With DSH, we obtain for BaZrAsPO8 (Cm, monoclinic) (biaxially strained by -2.4% in the (001) plane) a calculated smallest valence-to-conduction band gap at the same k-point of 8.333 eV.
Calculations on BiAsSeTe2 (R-3m, rhombohedral) with HISS+SOC yield a calculated band gap of 0.2 eV.
Calculations on HfNb2AlC4 (Pmmm) with GGA-PBEsol yield an average volume per atom of 11 Å³/atom.
With PET-OMat-S (machine-learned potential), we obtain for rutile MgF2 (P42/mnm, tetragonal) an average lattice thermal conductivity at 300 K of 17.51 W m⁻¹ K⁻¹, a κ_lat ⊥ c at 300 K of 14.52 W m⁻¹ K⁻¹, a c-axis phonon thermal conductivity κph at T = 300 K of 23.50 W m⁻¹ K⁻¹ and an orientation-averaged phonon thermal conductivity at 300 K for isotopically pure material of 17.76 W m⁻¹ K⁻¹. When it is measured, the thermal conductivity is 0.151 W/(cm K) (293 K), the thermal conductivity is 21 W/(m K) (single crystal, in the basal plane) and the thermal conductivity is 30 W/(m K) (single crystal, along c).
Calculations on PbBr3 (C2/m) (+3.38% shear strain between [100] and [010]) with DSH+SOC yield a calculated band gap of 3.2 eV.
Calculations on LaY4Ag (P4/mmm, tetragonal) with HSE06 yield a density of states within about 0.2 eV of the Fermi energy of 1.312 states/eV per atom, a GH of 20.50 GPa, a VRH-averaged elastic modulus E of 52.27 GPa, an elastic stiffness c11 of 68.69 GPa, an elastic stiffness c12 of 25.65 GPa and an elastic stiffness c13 of 27.38 GPa.
With r2SCAN+SOC, we obtain for Sn2Ge3 (R3m, rhombohedral) a density of states within about 0.4 eV of the Fermi energy of 0.054 states/eV per atom.
With SevenNet-0+D3(BJ) (machine-learned potential), we obtain for LiLu2NbO6 (R3, rhombohedral) a GH of 47.36 GPa, a VRH-averaged elastic modulus E of 113.9 GPa, an elastic stiffness c11 of 186.0 GPa, an elastic stiffness c12 of 80.75 GPa, an elastic stiffness c13 of 24.02 GPa and an elastic stiffness c33 of 60.12 GPa.